Calculated properties

Formula; Space group; Functional; Shear modulus G [GPa]; Young's modulus [GPa]
As2Sb4Se3; C2/m, #12; r2SCAN+rVV10; 22; 54